DFT results

When Al4Cu4Mo3V in I4mm (pressure: 8 GPa) is calculated with r2SCAN, the a-axis length is 4.366 Å, the c is 16.70 Å, the D_calc is 7.312 g/cc, the mean distance to the closest neighbouring atom is 2.516 Å, the minimum first-shell coordination distance d_min of V is 2.511 Å and the longest V bond length in the first coordination shell is 3.088 Å.